Simulation summary

Ga2AlNAs2 in Imm2, no. 44, +0.75% uniaxial strain along [100] by SevenNet-l3i5 (machine-learned potential) → lowest zone-centre optic mode frequency (negative when imaginary) 68.53 1/cm
Sc3GeO in Pm-3m, no. 221 by vdW-DF3-opt2 → DOS near EF (about ±0.2 eV) 0.915 states/eV per atom, VRH shear modulus G 39.76 GPa, E_Hill 106.9 GPa, elastic modulus C11 173.6 GPa, elastic modulus C12 84.28 GPa, elastic modulus C44 36.78 GPa